| Formula | Symmetry | System | Theory | Result |
|---|---|---|---|---|
| Hf7SiO16 | P1 | interstitial Al | r2SCAN, against HSE06's band edges | depth of the deepest CTL from the closest band edge 1.44 eV |
| BaTiV2O8 | P-3m1 | - | HSE06 | calculated direct band gap 3.76 eV |
| Tb2NiAs2 | P63/mmc | - | r2SCAN | mean atomic volume 20.7 A^3/atom |
| copper germanium telluride | Cc | - | r2SCAN+rVV10 | K_0 58 GPa |
| β-hafnium molybdate | - | (110)-oriented surface | HSE06, as a correction to r2SCAN+rVV10 | IP (HSE06) 10.71 eV; electron affinity χ calculated with HSE06 6.34 eV |
| intermetallic Rh3CuZn4 | I4/mmm | (100)-oriented surface | the study of adsorption in HSE06 (starting from r2SCAN's structures) | CO adsorption energy (HSE06) -2.036 eV |
| PbMg15W8O40 | Cm | start: r²SCAN | GW (G0W0 from r2SCAN) | calculated E_gap 3.57 eV |
| scandium rhodium silicide (Sc3Rh4Si4) | Immm | - | r2SCAN | shear modulus 79 GPa; tensile modulus 206 GPa |